Computed values

Task: estimate the r2SCAN+rVV10 result for a (203) slab of Cu2HgSnTe2S2 (space group P1, No. 1) (remark: may be polar).
Answer: surface formation energy 0.50 J/m²

Q: What does r2SCAN+rVV10 give for a (101) slab of intermetallic PbSn3 (space group P-4m2, No. 115)?
A: The surface formation energy is 0.64 J/m².

Q: What does r2SCAN meta-GGA give for a (110) slab of titanium niobium oxide Ti2NbO6 (space group P42/mnm, No. 136)?
A: The surface formation energy is 0.68 J/m².

Q: What does r2SCAN+rVV10 give for a (011) slab of Cu2ZnSiTeS3 (space group P1, No. 1)?
A: The surface formation energy is 0.57 J/m².

Task: estimate the r2SCAN meta-GGA result for a (2-10) slab of Ca35PdN12Te18 (space group P1, No. 1).
Answer: surface formation energy 0.60 J/m²

Q: What does r2SCAN meta-GGA give for a (010) slab of intermetallic Ti4TaIr (space group C2/m, No. 12)?
A: The surface formation energy is 2.15 J/m².

Task: estimate the r2SCAN+U+rVV10 result for a (100) slab of MgAl2O4 spinel (space group Fd-3m, No. 227) (remark: may be polar).
Answer: surface formation energy 2.65 J/m²
When MgAl2O4 (spinel, Fd-3m) is measured, the mean surface energy is 1.8 J/m² (surface enthalpy, derived indirectly, oxide melt solution calorimetry).

Q: What does r2SCAN meta-GGA give for a (21-30) slab of molybdenum aluminum germanide Mo2AlGe3 (space group P3212, No. 153)?
A: The surface formation energy is 1.88 J/m².

Task: estimate the r2SCAN+U result for a (010) slab of MnB2O4 (space group Pbcn, No. 60).
Answer: surface formation energy 0.63 J/m²

Task: estimate the r2SCAN meta-GGA result for a (130) slab of intermetallic Sr3Mg2In9 (space group Immm, No. 71).
Answer: surface formation energy 0.62 J/m²

Q: What does r2SCAN+rVV10 give for a (10-17) slab of Sr2CuO2Br (space group R-3m, No. 166)?
A: The surface formation energy is 0.69 J/m².

Q: What does r2SCAN+rVV10 give for a (110) slab of thorium boride ThB12 (space group Fm-3m, No. 225)?
A: The surface formation energy is 2.94 J/m².

Q: What does r2SCAN+rVV10 give for a (212) slab of barium cadmium selenide BaCdSe2 (space group Pnma, No. 62)?
A: The surface formation energy is 0.59 J/m².

Q: What does r2SCAN meta-GGA give for a (11-1) slab of calcium magnesium platinum phosphide CaMgPt2P2 (space group P-3m1, No. 164)?
A: The surface formation energy is 0.88 J/m².

Task: estimate the r2SCAN meta-GGA result for a (010) slab of tantalum gallium carbide Ta3GaC (space group Cmcm, No. 63).
Answer: surface formation energy 2.56 J/m²

Task: estimate the r2SCAN meta-GGA result for a (013) slab of intermetallic Na2Zn3 (space group Immm, No. 71).
Answer: surface formation energy 0.54 J/m²

Q: What does r2SCAN meta-GGA give for a (10-11) slab of intermetallic Rh2AuSn4 (space group R-3m, No. 166)?
A: The surface formation energy is 0.89 J/m².

Q: What does r2SCAN+D4 give for the (001) surface of Ta4SeS (space group P4mm)?
A: The surface formation energy is 0.23 J/m².

Q: What does r2SCAN meta-GGA give for the (110) surface of MoZn (space group Fd-3m)?
A: The surface formation energy is 1.75 J/m².

Q: What does r2SCAN meta-GGA give for the (310) surface of LiSc3O4 (space group Pm-3m)?
A: The surface formation energy is 1.50 J/m².

Task: estimate the r2SCAN meta-GGA result for a (10-12) slab of manganese ruthenium silicide Mn3Ru2Si3 (space group P63/mcm, No. 193) (remark: perhaps lowered by a distortion).
Answer: surface formation energy 1.38 J/m²

Task: estimate the r2SCAN meta-GGA result for a (10-11) slab of scandium iron germanide ScFe6Ge6 (space group P6/mmm, No. 191).
Answer: surface formation energy 1.46 J/m²

Task: estimate the RPBE result for a (20-21) slab of hafnium manganese germanide HfMn6Ge6 (space group P6/mmm, No. 191).
Answer: surface formation energy 1.44 J/m²

Task: estimate the r2SCAN+D4 result for a (201) slab of BiSbS3 (space group Pnma, No. 62).
Answer: surface formation energy 0.31 J/m²

Q: What does r2SCAN+rVV10 give for a (116) slab of InGe2Sb (space group I-42d, No. 122)?
A: The surface formation energy is 0.71 J/m².

Task: estimate the r2SCAN+rVV10 result for the (111) surface of Ag2HgSiTeS3 (space group Cm).
Answer: surface formation energy 0.41 J/m²

Task: estimate the r2SCAN meta-GGA result for a (0001) slab of intermetallic Hf2ZnAl3 (space group P63/mmc, No. 194).
Answer: surface formation energy 1.84 J/m²

Task: estimate the r2SCAN+rVV10 result for a (012) slab of CdSiAsP (space group I212121, No. 24).
Answer: surface formation energy 0.87 J/m²

Q: What does r2SCAN+rVV10 give for a (100) slab of potassium calcium bromide KCaBr3 (space group Pnma, No. 62)?
A: The surface formation energy is 0.36 J/m².

Q: What does r2SCAN meta-GGA give for the (110) surface of NiGaSi (space group F-43m) (no spin)?
A: The surface formation energy is 1.50 J/m².

Task: estimate the r2SCAN meta-GGA result for the (10-10) surface of CaNi6Si4 (space group P-6m2) (no spin).
Answer: surface formation energy 1.77 J/m²

Q: What does r2SCAN meta-GGA give for the (101) surface of Ni5SiB (space group P4/nbm) (no spin)?
A: The surface formation energy is 2.28 J/m².